crystal & space group & system & theory & ionization energy [eV] \\
\hline
tolovkite (IrSbS) & #198 & (001) slab, 15.1 Å thick layer & r2SCAN+rVV10 & 5.2 \\
Sr$_{3}$In$_{2}$As$_{4}$ & #12 & (110) slab, 12.1 Å thick layer & HSE06 & 3.9 \\
GeBi$_{2}$S$_{4}$ & #166 & freestanding sheet, 2 monolayers & rVV10 & 6.1 \\
KScSeTe & #160 & (11$\bar{2}$0) slab, 4.1 Å thick layer & HLE17 & 6.0 \\